DFT results

Formula  Space group  System  Functional  Remark  Result  experiment
rhombohedral Sc₃InO₆  R3, no. 146  neutral Liᵢ, 40-atom supercell  r2SCAN meta-GGA  -  theoretical widest gap near the Fermi level 3.567 eV; theoretical gap between filled and empty levels 0.000 eV  -
rhombohedral ordered CdIn₁.₅Ga₀.₅O₄  R-3m, no. 166  -  DFT (PBEsol)  -  theoretical widest gap near the Fermi level 0.996 eV; theoretical gap between filled and empty levels 0.996 eV  -
poitevinite (H₂CuSO₅)  -  -  LDA+U  doubtful  electron effective mass 5.77 m_e  -
orthorhombic SnGeSi₄O₁₂  C222, no. 21  -  DFT (PBEsol)  -  mean distance from Sn to its 4 nearest neighbours 1.922 Å  -
InP  -  Ga(In), 1 of 16 replaced  HSE06@PBE  -  theoretical widest gap near the Fermi level 1.523 eV; theoretical gap between filled and empty levels 1.523 eV  undoped InP (zincblende, F-43m): band gap = 1.34 eV (300 K, direct)
(11-20) rhombohedral ordered Sc₀.₅Al₀.₅N surface  R3m, no. 160  film 4.8 angstroms in thickness  PET-OMat-S (machine-learned potential)  -  surface energy 1.56 J/m2  -
monoclinic Ga₅AlP₂As₄  Pm, no. 6  -  MACE-MPA-0+D3(BJ) (machine-learned potential)  -  shear modulus (Hill average) 39.27 GPa; Young's modulus (Hill average) 101.5 GPa; Poisson's ratio (Hill average) 0.292; Vickers hardness (empirical estimate) 5.930 GPa  -
(11-20) trigonal MgCd₂Te₃ surface  P3m1, no. 156  film 7.0 angstroms in thickness  PBE+D3(BJ)  -  electron affinity 3.61 eV  -